Computed values

SiCl2I* → SiClI* + Cl* on Co/Si-terminated CoSi(100) by r²SCAN+rVV10//rev-vdW-DF2 (remark: the same calculation in rev-vdW-DF2 missed its lab check; the slab's lower magnetic state isn't used) => activation barrier relative to the adsorbed reactant 0.21 eV
surface reaction CH3C(C)(CH2)NH2_ads → CH3C(CH2)NH2_ads + C_ads over Co(0001) by rev-vdW-DF2 (remark: this method missed its lab check) => activation barrier relative to the adsorbed reactant 0.58 eV